Computed values

Task: estimate the DFT (r2SCAN) result for Ca2Au4Zn3 in Cmce.
Answer: real part ε1 of the complex permittivity for 633 nm light -16 and optical dielectric constant (imaginary part, 633 nm) 14

Q: What does DFT (r2SCAN) give for CeGe2O6 in C2/c?
A: The convex hull distance ΔE_hull is 112 meV/atom, the cohesive energy is 5.54 eV per atom and the mass per unit volume is 4.55 g/cm³.

Q: What does r²SCAN+rVV10 give for NaCuIn₂Te₄ in I4̄, No. 82?
A: The minimum Cu–Te interatomic distance is 2.60 Å, the minimum In–Te interatomic distance is 2.81 Å and the minimum Na–Te interatomic distance is 2.95 Å.

Q: What does r²SCAN+rVV10 give for K₃Ce₂ZrS₆ in C2/m, No. 12?
A: The mean atomic volume is 26 A^3/atom.